Within PBEsol on r2SCAN+rVV10 geometries, an isolated slab with 2 metal-atom layers built from bulk P42/nmc HfO2 in the (101) orientation (indexed in a 3.6 × 3.6 × 5.2 Å basis, double-sided H2O adsorption, 4 per side per 45 Å² cell) (remark: not checked against measurements; it may have no barrier to the lower form; sensitive to the arrangement of H; only metastable) is found to have a magnitude of the vacuum-level offset between the two faces of 0.00 eV.

a free-standing Hf0.5Zr0.5O2 slab (parent phase: monoclinic P21/c, orientation: (111), cation layers: 5) (alternating Hf/Zr layers, coverage of 3 NH3 per 49 Å² surface cell on each side) was studied in r2SCAN on r2SCAN+rVV10 geometries (remark: not checked against measurements; sensitive to the arrangement of H), where its magnitude of the vacuum-level offset between the two faces equals 0.60 eV.

an unsupported 5-cation-layer ZrO2 (111) slab cleaved from the centrosymmetric orthorhombic Pbcn phase (indexed in a 5.0 × 5.6 × 5.2 Å basis, double-sided H2O adsorption, 4 per side per 48 Å² cell) was studied in r2SCAN+rVV10 (remark: not checked against measurements; the Pbcn crystal isn't quite a minimum; some molecules are loosely bound and turn easily; sensitive to the arrangement of H), where its magnitude of the vacuum-level offset between the two faces equals 0.00 eV and its Δ(E_vac − E_VBM) relative to the bare film (bulk VBM, mean of the two faces) equals -0.34 eV.